Calculated properties

crystal & space group & theory & ΔEf [eV atom⁻¹] \\
\hline
ilmenite BiAgO3 & - & r2SCANh & -0.62 \\
orthorhombic MgB2O4 & Pbcn & r2SCAN meta-GGA & -2.69 \\
orthorhombic BeNb4C2 & Cmcm & r2SCAN meta-GGA & -0.55 \\
tetragonal In2GeTe & I-42d & r2SCAN meta-GGA & -0.25 \\
tetragonal BeLiP & P4/nmm & r2SCAN meta-GGA & -0.67 \\
orthorhombic Ti4CaN6 & Cmcm & HSE06 hybrid DFT & -1.55 \\
Ni5O6 & C2/m & r2SCAN+U & -1.08 \\
monoclinic VSr2Cl6 & C2/m & r2SCAN+U+rVV10 & -2.36 \\
tetragonal Al2La3 & P42/mnm & r2SCAN meta-GGA & -0.33 \\
Sc4CoGe8 & Pmm2 & r2SCAN meta-GGA & -0.54 \\
MgCd4Te5 & I-4m2 & HSE06 hybrid DFT & -0.68 \\
rhombohedral Ga4HgP4Se & R3m & r2SCAN+rVV10 & -0.44 \\
tetragonal ThGeS & I4/mmm & r2SCAN meta-GGA & -1.59 \\
Ag2InGaS4 & I-4 & HSE06 hybrid DFT & -0.60 \\
monoclinic Ca3Ge2As4 & P21/c & r2SCAN+rVV10 & -0.94 \\
NaCu4O(PO4)2Cl & P21/c & r2SCAN+U & -1.70 \\
Zr5NiSn3 & P63/mcm & r2SCAN meta-GGA & -0.61 \\
tetragonal AlAu2BS4 & I-4 & r2SCAN+rVV10 & -0.42 \\
orthorhombic Ga2PdLu & Cmcm & r2SCAN meta-GGA & -0.82 \\
LaY2Mg2 & Cmcm & r2SCAN meta-GGA & -0.07 \\
tetragonal TcV8 & I4/mmm & r2SCAN meta-GGA & -0.14 \\
triclinic NdNaBr4 & P-1 & r2SCAN+rVV10 & -2.02 \\
tetragonal Al5Hf4 & I4/mmm & r2SCAN meta-GGA & -0.40 \\
monoclinic Pd5B & P21/c & r2SCAN meta-GGA & -0.23 \\
LaNi3Rh2 & Cmmm & r2SCAN meta-GGA & -0.33 \\
monoclinic V2ScO6 & Cm & r2SCAN+U & -2.78 \\
orthorhombic GdK2Cl5 & Pnma & r2SCAN+rVV10 & -2.56 \\
tetragonal GaCdBO4 & I-4 & r2SCAN meta-GGA & -2.06 \\
orthorhombic Bi2TeS2 & Pnma & r2SCAN+rVV10 & -0.34 \\
rhombohedral Ga4CdAs4S & R3m & r2SCAN meta-GGA & -0.52 \\
triclinic RbAuS2O8 & P-1 & HSE06+D3 & -1.28 \\
orthorhombic CuPS & Pnma & r2SCAN+rVV10 & -0.30 \\